Calculated properties

## methylated amorphous SiO2 (a model of SiOCH), with 2.8 Si-CH3 and 1.4 OH per nm², carrying the product of O-H* + Ru(tmm)(CO)3 → O-Ru(CO)3(tmm·H)*, reaction Ru(CO)3(tmm·H)* + H2 → Ru(CO)2(tmm·H)(H2)* + CO, A = 1.45 nm² per cell
ωB97M-V//r2SCAN+rVV10 results
remark: not checked against measurements; a lower path may exist; one patch of a glass that a learned potential made; the precursor's own reaction is doubtful; the slab may have a lower form
activation energy E_a referenced to the adsorbed state: 1.54 eV
E_TS relative to the separated reactants: 1.46 eV

## Hf₀.₅Zr₀.₅O₂ (polar orthorhombic, Pca2_1) co-doped with Al on 12.5% and Ti on 6.25% of cation sites, with charge-compensating vacancies on 3.12% of the O sublattice, 0 GPa, Hf₁₃Zr₁₃Al₄Ti₂O₆₂ quasirandom supercell, single configuration, single domain, 1-axis on the long axis, 3-axis on the polarization vector as defined from cubic fluorite
HSE06 results
remark: not checked against measurements; the polar phase is strongly distorted; a more distorted form of the stress-free polar phase is lower
piezoelectric constant e33: -2.57 C/m2
piezoelectric constant e31: -2.97 C/m2
piezoelectric constant e32: -1.48 C/m2
piezoelectric constant e15: -0.52 C/m2
piezoelectric constant e24: 0.18 C/m2

## amorphous InGaZnO4 (cooled at 3 K/ps), O atom (bonded to 2 In and 1 Ga; 3.88 Å from the defect) at an O vacancy (charge +2; the missing O was bonded to 2 Ga and 1 Zn; nearest metals Ga at 1.9 Å, Zn at 1.9 Å, Ga at 2.0 Å, Zn at 3.2 Å and Zn at 3.3 Å)
HSE06 on r2SCAN geometries results
remark: such values missed their lab check; a learned potential made the glass
C_Q(¹⁷O): 5.63 MHz

## amorphous hydrogenated silicon carbonitride (a-SiCN:H) containing 21 at.% hydrogen (Si₄₆N₃₂C₂₆H₂₈ model), one N2 molecule, energetically preferred site in one glass model, centered 1.79 Å from the nearest atom of the unperturbed network, closest approach N–H at 2.41 Å
r2SCAN+rVV10 results
remark: not checked against measurements; the glass is a bond-switching model; bonds of the glass change; for the intact gas, which may also react with the glass; counted from a lower form of the glass
incorporation energy E_inc (free-gas reference, negative means bound): -0.24 eV
zero-point energy correction to the solution energy: 0.02 eV